Crystal	Symmetry	System	Functional	Remark	Result
MgSc₃Pd₂	P4/mmm	-	r2SCAN meta-GGA	-	atomic volume 19.5 A^3/atom
CsLi2Sb	Pmmn	(100) surface, 4.8 Å film	r²SCAN+SOC	doubtful: it includes the strain energy of another functional's geometry	surface energy 0.36 J/m2
CoPtNi₂Al₄(110) slab	P4mm	film thickness 8.1 Å	HSE06 hybrid DFT	doubtful	workfunction 4.91 eV
SbAt₃	R-3	-	optB88-vdW	-	atomic volume 46.5 A^3/atom